DFT results

At the r2SCAN+rVV10 level, AgBi3 (space group Imm2) shows a ΔEf of 0.16 eV atom⁻¹. According to r2SCAN+U, CeF6Mo (space group P312) has a ΔEf of -3.54 eV atom⁻¹. At the r2SCAN+rVV10 level, Bi2KSr (space group P4/mmm) shows a ΔEf of -0.72 eV atom⁻¹. At the DFT-PBEsol level, Hf5N8Sc3 (space group R-3m) shows a ΔEf of -2.02 eV atom⁻¹. At the DFT (r2SCAN) level, Zr32GeTe31 (space group Cm) shows a ΔEf of -1.00 eV atom⁻¹. At the r2SCAN+rVV10 level, HfSn2Se4 (space group R-3m) shows a ΔEf of -0.87 eV atom⁻¹. At the r2SCAN+U level, FeGe2MgO6 (space group C2/c) shows a ΔEf of -2.10 eV atom⁻¹. At the DFT (r2SCAN) level, PtSiZr (space group Pnma) shows a ΔEf of -1.24 eV atom⁻¹. At the DFT (r2SCAN) level, AlBa4Si3 (space group Pmm2) shows a ΔEf of -0.46 eV atom⁻¹. According to DFT (r2SCAN), CeFeGe3 (space group I4mm) has a ΔEf of -0.42 eV atom⁻¹. According to DFT-PBEsol, SbTi6Zn (space group P-6m2) has a ΔEf of -0.27 eV atom⁻¹. At the DFT (r2SCAN) level, TbMg4O(BO3)3 (space group Cm) shows a ΔEf of -3.00 eV atom⁻¹. Measurements on HfO3Sr (monoclinic) find a formation enthalpy of -1827 kJ/mol. According to DFT (r2SCAN), tetragonal HfO3Sr (space group I4/mcm) has a ΔEf of -3.65 eV atom⁻¹. At the DFT (r2SCAN) level, VSb2 (space group I4/mcm) shows a ΔEf of -0.09 eV atom⁻¹. At the r2SCAN+rVV10 level, NiIrSb6 (space group C2/m) shows a ΔEf of -0.23 eV atom⁻¹. According to r2SCAN+rVV10, Ga2Te5 (space group I4/m) has a ΔEf of -0.29 eV atom⁻¹.